DFT results

TaNbW₃ (I4mm, tetragonal), (110) surface, 4.6 Å thin film
functional: DFT (PBEsol)
workfunction: 4.64 eV

AlCu (Pmmn, orthorhombic), (001) surface, 15.5 Å thin film
functional: r2SCAN meta-GGA
workfunction: 4.26 eV